* C9H9FN2O in P-1: r²SCAN+rVV10 elastic tensor component C11 32.7 GPa, elastic tensor component C12 10.1 GPa, elastic tensor component C13 6.0 GPa, elastic tensor component C22 50.1 GPa, elastic tensor component C23 16.5 GPa, elastic tensor component C33 16.5 GPa
* Pd3Se4 in C2/m: DFT (r2SCAN) elastic tensor component C11 96.4 GPa, elastic tensor component C12 61.9 GPa, elastic tensor component C13 58.8 GPa, elastic tensor component C22 127 GPa, elastic tensor component C23 73.7 GPa, elastic tensor component C33 129 GPa
* SrBi2ScO6 in R3: DFT (r2SCAN) elastic tensor component C15 0.8 GPa
* Eu(BF4)2 in C2/m: DFT (r2SCAN) elastic tensor component C44 12.2 GPa, elastic tensor component C55 31.8 GPa, elastic tensor component C66 23.3 GPa, elastic tensor component C15 15.7 GPa, elastic tensor component C25 -8.9 GPa, elastic tensor component C35 2.6 GPa
* Mg(H2PO4)2·2H2O in P2_1/c: r²SCAN+rVV10 elastic tensor component C44 42.6 GPa, elastic tensor component C55 27.0 GPa, elastic tensor component C66 29.1 GPa, elastic tensor component C15 -10.1 GPa, elastic tensor component C25 -6.4 GPa, elastic tensor component C35 -17.3 GPa
* cubic perovskite barium ruthenium trioxide: DFT (r2SCAN) elastic tensor component C11 320 GPa, elastic tensor component C12 104 GPa, elastic tensor component C44 94.8 GPa
* BaAs2P in C2/m: r²SCAN+rVV10 elastic tensor component C11 73.4 GPa, elastic tensor component C12 30.4 GPa, elastic tensor component C13 25.3 GPa, elastic tensor component C22 77.3 GPa, elastic tensor component C23 32.0 GPa, elastic tensor component C33 76.2 GPa
* Sr6ZnAl in I4/mmm: DFT (r2SCAN) elastic tensor component C11 32.9 GPa, elastic tensor component C12 10.0 GPa, elastic tensor component C13 11.2 GPa, elastic tensor component C33 28.4 GPa, elastic tensor component C44 12.5 GPa, elastic tensor component C66 17.4 GPa
* LaRhIrP2 in P4/nmm: DFT (r2SCAN) elastic tensor component C11 275 GPa, elastic tensor component C12 120 GPa, elastic tensor component C13 128 GPa, elastic tensor component C33 262 GPa, elastic tensor component C44 88.1 GPa, elastic tensor component C66 65.1 GPa
* BaVO3 in C2221: r²SCAN+U elastic tensor component C44 72.2 GPa, elastic tensor component C55 67.7 GPa, elastic tensor component C66 81.1 GPa
* SrCuZn(PO4)2 in P-1: DFT (r2SCAN) elastic tensor component C11 167 GPa, elastic tensor component C12 78.2 GPa, elastic tensor component C13 63.0 GPa, elastic tensor component C22 152 GPa, elastic tensor component C23 66.1 GPa, elastic tensor component C33 151 GPa
* Sr2ZnBiP in Cmc2_1: r²SCAN+rVV10 elastic tensor component C11 89.4 GPa, elastic tensor component C12 29.5 GPa, elastic tensor component C13 29.3 GPa, elastic tensor component C22 65.4 GPa, elastic tensor component C23 19.8 GPa, elastic tensor component C33 73.2 GPa
* GaRhS3 in Pnma: DFT (r2SCAN) elastic tensor component C11 49.6 GPa, elastic tensor component C12 25.5 GPa, elastic tensor component C13 38.3 GPa, elastic tensor component C22 145 GPa, elastic tensor component C23 22.2 GPa, elastic tensor component C33 66.0 GPa
* CrMn2Ir in P4/mmm: DFT (r2SCAN) elastic tensor component C11 269 GPa, elastic tensor component C12 59.5 GPa, elastic tensor component C13 133 GPa, elastic tensor component C33 202 GPa, elastic tensor component C44 137 GPa, elastic tensor component C66 88.0 GPa
* LuNiC2 in Amm2: DFT (r2SCAN) elastic tensor component C44 146 GPa, elastic tensor component C55 93.6 GPa, elastic tensor component C66 88.1 GPa
* Pb2CdO2Cl2 in C2/m: r²SCAN+rVV10 elastic tensor component C44 20.8 GPa, elastic tensor component C55 7.7 GPa, elastic tensor component C66 20.6 GPa, elastic tensor component C15 -2.6 GPa, elastic tensor component C25 -4.6 GPa, elastic tensor component C35 -5.9 GPa
* U2(C2O4)F6·2H2O in C2/c: r²SCAN+U elastic tensor component C44 49.0 GPa, elastic tensor component C55 34.4 GPa, elastic tensor component C66 23.7 GPa, elastic tensor component C15 42.4 GPa, elastic tensor component C25 15.5 GPa, elastic tensor component C35 5.3 GPa
* Ca8Pt2Ga in C2/m: DFT (r2SCAN) (remark: elastically unstable) elastic tensor component C44 14.1 GPa, elastic tensor component C55 19.0 GPa, elastic tensor component C66 -1.9 GPa, elastic tensor component C15 -1.6 GPa, elastic tensor component C25 1.5 GPa, elastic tensor component C35 -0.2 GPa
* Mn2FeGe3 in Cmmm: DFT (r2SCAN) elastic tensor component C11 265 GPa, elastic tensor component C12 85.6 GPa, elastic tensor component C13 53.6 GPa, elastic tensor component C22 271 GPa, elastic tensor component C23 49.2 GPa, elastic tensor component C33 248 GPa
* CrVSe4 in P-6m2: r²SCAN+rVV10 elastic tensor component C11 133 GPa, elastic tensor component C12 41.5 GPa, elastic tensor component C13 10.8 GPa, elastic tensor component C33 41.7 GPa, elastic tensor component C44 10.2 GPa
* C12H8O2 in P21/c: r²SCAN+rVV10 elastic tensor component C11 20.3 GPa, elastic tensor component C12 6.7 GPa, elastic tensor component C13 11.1 GPa, elastic tensor component C22 28.8 GPa, elastic tensor component C23 14.0 GPa, elastic tensor component C33 33.8 GPa
* Sc6WSb2 in P-62m: DFT (r2SCAN) elastic tensor component C11 140 GPa, elastic tensor component C12 52.3 GPa, elastic tensor component C13 49.7 GPa, elastic tensor component C33 114 GPa, elastic tensor component C44 59.0 GPa
* RhGa3 in Cmcm: DFT (r2SCAN) elastic tensor component C11 102 GPa, elastic tensor component C12 108 GPa, elastic tensor component C13 100 GPa, elastic tensor component C22 271 GPa, elastic tensor component C23 80.4 GPa, elastic tensor component C33 170 GPa
* Ti2CuZn3 in Pmm2: DFT (r2SCAN) elastic tensor component C44 89.2 GPa, elastic tensor component C55 57.3 GPa, elastic tensor component C66 60.1 GPa
* Ba4BiS2 in Cmcm: r²SCAN+rVV10 elastic tensor component C44 11.4 GPa, elastic tensor component C55 20.3 GPa, elastic tensor component C66 28.2 GPa
* Mg2RuZn6 in C2/m: DFT (r2SCAN) (remark: elastically unstable) elastic tensor component C46 -10.2 GPa
* Ta3Mo5 in Immm: DFT (r2SCAN) elastic tensor component C44 146 GPa, elastic tensor component C55 97.4 GPa, elastic tensor component C66 83.9 GPa
* Ca3Ni2Zn4 in C2/m: DFT (r2SCAN) elastic tensor component C11 65.6 GPa, elastic tensor component C12 50.2 GPa, elastic tensor component C13 28.6 GPa, elastic tensor component C22 94.9 GPa, elastic tensor component C23 40.4 GPa, elastic tensor component C33 87.8 GPa
* NbCrFe in Amm2: DFT (r2SCAN) elastic tensor component C44 63.8 GPa, elastic tensor component C55 74.4 GPa, elastic tensor component C66 70.6 GPa
* Ta2Mn2Ir2GaAl in P-4m2: DFT (r2SCAN) elastic tensor component C11 438 GPa, elastic tensor component C12 149 GPa, elastic tensor component C13 174 GPa, elastic tensor component C33 414 GPa, elastic tensor component C44 145 GPa, elastic tensor component C66 120 GPa
* MgZnSe2 in Pna2_1: r²SCAN+rVV10 elastic tensor component C44 19.1 GPa, elastic tensor component C55 17.9 GPa, elastic tensor component C66 21.2 GPa
* Mg(VO)2(PO4)2·4H2O in I4/m: r²SCAN+U elastic tensor component C11 163 GPa, elastic tensor component C12 58.8 GPa, elastic tensor component C13 39.5 GPa, elastic tensor component C33 125 GPa, elastic tensor component C44 19.0 GPa, elastic tensor component C66 39.3 GPa